tin ditelluride (SnTe2) (Pa-3) (+3% biaxial strain in (111), no Poisson relaxation) was studied in BLYP (remark: doubtful), where its density of states within about 0.4 eV of the Fermi level equals 0.411 states/eV per atom. Mo2NbPtSe8 (P2/m) (external pressure of 2 GPa) was studied in GFN1-xTB (tight binding) (remark: doubtful: it relaxed to a cell whose proportions differ from the given one's by over 8%), where its density of states within about 0.4 eV of the Fermi level equals 0.902 states/eV per atom. La4Zn4Al3In (Pm) (-2.25% [100] uniaxial strain, lateral dimensions fixed) was studied in HSE, where its density of states within about 0.4 eV of the Fermi level equals 0.430 states/eV per atom, its energy relative to the unstrained cell equals 4.207 meV/atom and its uniaxial stress, positive in tension equals -2.618 GPa. Within r²SCAN, TaNb2Ni2Al7 (Cm) (+2% biaxial strain in (100), no Poisson relaxation) is found to have a density of states within about 0.4 eV of the Fermi level of 0.600 states/eV per atom, an energy relative to the unstrained cell of 12.22 meV/atom and a mean in-plane stress, positive in tension of 6.372 GPa. W3GaC2 (P63/mmc) (at 8 GPa) was studied in GGA-PBEsol, where its density of states within about 0.4 eV of the Fermi level equals 0.585 states/eV per atom. Within LDA+SOC, Pd3Ga7 (Im-3m) (remark: doubtful) is found to have a density of states within about 0.4 eV of the Fermi level of 0.282 states/eV per atom. Within MGGAC, TaNb5W4Mo2 (I4mm) is found to have a density of states within about 0.4 eV of the Fermi level of 0.729 states/eV per atom. Within HSE, In2GaAs3 (C2/m) (+2% biaxial strain in (001), no Poisson relaxation) is found to have a density of states within about 0.4 eV of the Fermi level of 0.264 states/eV per atom. Within HSE12s, Ta2Sn2S7Se (P3m1) (external pressure of 2 GPa) is found to have a density of states within about 0.4 eV of the Fermi level of 0.250 states/eV per atom. Within GGA-PBEsol, TiTaO4 (P21212) is found to have a density of states within about 0.4 eV of the Fermi level of 0.557 states/eV per atom, a spin polarisation near the Fermi level of 43.95 %, a largest spin moment on one atom of 0.594 μB and an energy relative to the P21/c order of 5.279 meV/atom. PtNi8CuSn2 (P3m1) was studied in AM05, where its density of states within about 0.4 eV of the Fermi level equals 1.202 states/eV per atom. CaCu2O3 (Pmmn) ((001) biaxial strain, ε = +1%) was studied in optB86b-vdW, where its density of states within about 0.4 eV of the Fermi level equals 0.292 states/eV per atom.